DFT results

| Compound | System | Method | Vacuum work function [eV] |
|---|---|---|---|
| Ni2Si | film with its surfaces parallel to the (100) planes, approximately 8 Å thick, with Pd on the outermost Ni sites | HISS | 4.9 |